β-Si$_3$N$_4$, C–P defect pair (CN–PSi), charge +1, spin 1/2, on the N site with 3 Si at a mean 1.73 Å, about Cs symmetry, nucleus: N with 3 Si at 1.73 Å, 2.88 Å from the atom with the most spin, mean of 2 alike
functional: DD-PBE0 on HSE06 geometries
isotropic part of the nitrogen-14 hyperfine tensor: 1.28 MHz
b(¹⁴N) in A∥ = a + 2b: 0.80 MHz
¹⁴N nuclear quadrupole coupling constant: -2.27 MHz
spin density integrated over the atom's Voronoi cell: 0.011 electrons

wurtzite AlN in P63mc, O on N's site next to a vacancy of N, charge -1, spin 1/2, about Cs symmetry, nucleus: N with 4 Al at 1.88 to 2.01 Å, 2.01 Å from the atom with the most spin, mean of 2 alike
functional: HSE06
isotropic part of the nitrogen-14 hyperfine tensor: 19.5 MHz
b(¹⁴N) in A∥ = a + 2b: 1.59 MHz
¹⁴N nuclear quadrupole coupling constant: 0.65 MHz
η$_{EFG}$: 0.78
spin density integrated over the atom's Voronoi cell: 0.037 electrons
l = 0 projected spin population in the atom's PAW sphere: 0.006 electrons

Si2N2O in Cmc21, P on Si's site, charge 0, spin 1/2, about C1 symmetry, nucleus: N with 1 P at 1.70 Å and 2 Si at 1.73 to 1.75 Å, 1.7 Å from the atom with the most spin
functional: PBEsol on HSE06 geometries
remark: this charge is never the stable one
isotropic part of the nitrogen-14 hyperfine tensor: 26.8 MHz
b(¹⁴N) in A∥ = a + 2b: 1.90 MHz
¹⁴N nuclear quadrupole coupling constant: -2.84 MHz
spin density integrated over the atom's Voronoi cell: 0.048 electrons

wurtzite GaN in P6$_3$mc, B–N defect pair ($\mathrm{B_{Ga}}$–$\mathrm{N_{i}}$), charge +1, spin 1, about Cs symmetry, nucleus: N with 4 Ga at 1.89 to 1.94 Å, 2.77 Å from the atom with the most spin
functional: PBEsol on HSE06 geometries
isotropic part of the nitrogen-14 hyperfine tensor: 4.93 MHz
b(¹⁴N) in A∥ = a + 2b: 1.40 MHz
¹⁴N nuclear quadrupole coupling constant: 0.42 MHz
spin density integrated over the atom's Voronoi cell: 0.054 electrons

alpha-quartz SiO$_2$, substitutional N impurity at the O site (NO), charge +1, spin 1, about C1 symmetry, nucleus: N with 2 Si at 1.80 to 1.81 Å, part of the defect and with the most spin
functional: DD-PBE0 on HSE06 geometries
remark: HSE06, which gave the structure, may spread the hole too far
isotropic part of the nitrogen-14 hyperfine tensor: 32.6 MHz
b(¹⁴N) in A∥ = a + 2b: -22.5 MHz
¹⁴N nuclear quadrupole coupling constant: -4.76 MHz
spin density integrated over the atom's Voronoi cell: 1.825 electrons